ordered Sn0.5Ge0.5 in F-43m, no. 216, at 1.5 GPa | HSE06 (remark: doubtful) | calculated electronic band gap 0.21 eV
sodium peroxide in Cmce, no. 64 | LDA | calculated electronic band gap 2.29 eV
TaIrSi in F-43m, -2.25% biaxial strain in the (001) plane, other dimensions held | GW (G0W0 from HSE06) | calculated electronic band gap 1.10 eV
Hf3BN2 in Immm, no. 71, -2.25% biaxial strain in the (001) plane, other dimensions held | HSE03 | calculated electronic band gap 0.00 eV